Computed values

| crystal | space group | theory | net magnetic moment μ [μB per atom] |
|---|---|---|---|
| Ta2O3F3 | I213 | r²SCAN | 0.12 |